{"formula": "FeIrPt6", "sg": "I4/mmm", "xc": "r2SCAN meta-GGA", "calculated band-gap energy [eV]": 0.00}
{"formula": "SrCaPtAl", "sg": "R3m", "case": "Au_Pt, dopant: Au, 7.69%", "xc": "DFT (PBEsol)", "D(E) averaged from about 0.4 eV below to about 0.4 eV above E_F [states/eV per atom]": 0.790}
{"formula": "Y5Ru2O12", "sg": "C2/m", "xc": "DFT (PBEsol)", "volume [Å³ per atom]": 12.9}
{"formula": "Ti₄SnTe₈", "sg": "I4̄m2", "case": "neutral Ti_Te (3-fold site), supercell size: 26 atoms", "xc": "TM", "D(E) averaged from about 0.4 eV below to about 0.4 eV above E_F [states/eV per atom]": 0.548, "spin polarisation near the Fermi level [%]": 38.67, "net spin magnetization integrated over the cell [μB]": 9.151, "maximum local spin moment [μB]": 1.499}
{"formula": "Al₈P₃As₂Sb₃", "sg": "Cm", "case": "Se_As (site 1 of 2), 1 out of 4", "xc": "r2SCAN meta-GGA", "unit cell dimension a [angstrom]": 26.68, "b lattice parameter [angstrom]": 4.109, "cell length c [angstrom]": 7.109, "⟨d⟩ from the doped site to its 4 NNs [angstrom]": 2.574, "relative change in volume per atom [%]": 0.051}
{"formula": "YBiO₂Se", "sg": "Cmcm", "xc": "r²SCAN+rVV10", "calculated band-gap energy [eV]": 1.94}
{"formula": "lutetium fluoride (LuF₃)", "sg": "Pm3̄m", "xc": "PET-MAD-S 1.6 (machine-learned potential)", "volume [Å³ per atom]": 19.2}
{"formula": "SrRu₂GeAs", "sg": "I4mm", "case": "(100)-oriented surface, 6.3 Å thick", "xc": "HSE06 hybrid DFT", "calculated band-gap energy [eV]": 0.00}
{"formula": "TaMo₂", "sg": "P4/mmm", "case": "(110)-oriented surface, 6.7 Å thick", "xc": "HSE06 hybrid DFT", "workfunction [eV]": 4.72}
{"formula": "HfCrPt₆", "sg": "P4/mmm", "case": "neutral Cr_Pt (next to 4 Hf and 8 Pt), 32-atom host supercell, chemical potentials taken from the elemental phases", "xc": "DFT (PBEsol)", "formation energy E_f [eV]": 1.45}
{"formula": "LaPdSb2", "sg": "P4/nmm", "case": "(100) surface, 6.7 Å film", "xc": "HISS+SOC", "D(E) averaged from about 0.2 eV below to about 0.2 eV above E_F [states/eV per atom]": 0.523}
{"formula": "Pt₅S₂Se₃Te₅", "sg": "P3m1", "case": "P_Te (site 4 of 5), 1 out of 15", "xc": "HISS", "D(E) averaged from about 0.4 eV below to about 0.4 eV above E_F [states/eV per atom]": 0.156}
{"formula": "Ti3VN2", "sg": "Imma", "xc": "DFT (PBEsol)", "volume [Å³ per atom]": 11.6}
{"formula": "NbNi5", "sg": "F-43m", "case": "neutral Ni vacancy (6-fold site), 24-atom cell", "xc": "r2SCAN meta-GGA", "mean outward NN displacement Δr around the defect [angstrom]": -0.105, "max. displacement of host atoms [angstrom]": 0.126}
{"formula": "RbGdTe₄", "sg": "P4/nbm", "case": "(100)-oriented surface, 6.8 Å thick", "xc": "HSE06 hybrid DFT", "E_vac − E_VBM [eV]": 5.28}
{"formula": "HfNb₂VN₄", "sg": "P3m1", "case": "neutral Nb_V, supercell size: 32 atoms", "xc": "WC", "D(E) averaged from about 0.4 eV below to about 0.4 eV above E_F [states/eV per atom]": 0.295}
{"formula": "HfNb₂VO₈", "sg": "Cmmm", "xc": "HSE06 hybrid DFT", "maximum local spin moment [μB]": 1.671}
{"formula": "Sr₂Au₂PAs", "sg": "P6̄m2", "case": "(112̄0)-oriented surface, 8.8 Å thick", "xc": "DFT (PBEsol)", "calculated minimum vertical band gap [eV]": 0.442}
{"formula": "CaIrAl3Ga3", "sg": "P4mm", "xc": "SevenNet-0 (machine-learned potential)", "polycrystalline shear wave velocity [km/s]": 1.699, "elastic Debye temperature θ_D [K]": 214.0}
{"formula": "Rb₂AgAuH₆", "sg": "I4/mmm", "case": "(100)-oriented surface, 11.7 Å thick", "xc": "WC", "remark": "doubtful: it includes the strain energy of another functional's geometry", "specific surface energy [J/m²]": 0.17}
{"formula": "Ru₃ZnSi₂", "sg": "P4/mmm", "xc": "DFT (PBEsol)", "volume [Å³ per atom]": 12.6}
{"formula": "wurtz-stannite Ag₂CdGeS₄", "case": "Pb_Ge, 1 out of 4", "observed": "undoped Ag2CdGeS4 (orthorhombic, Pna2_1, Pna21): band gap = 2.32 eV", "xc": "r²SCAN+rVV10", "calculated max. energy gap near E_F [eV]": 0.578, "calculated HOMO-LUMO gap [eV]": 0.578}
{"formula": "TiSn₃S₈", "sg": "P3m1", "case": "I_S (site 7 of 8), 1 out of 24", "xc": "SevenNet-l3i5 (machine-learned potential)", "remark": "doubtful: it includes the strain energy of another functional's geometry", "ΔE_sub [eV]": 0.17}
{"formula": "Cs₂CdSbH", "sg": "P2₁/m", "xc": "mBEEF", "volume [Å³ per atom]": 40.6}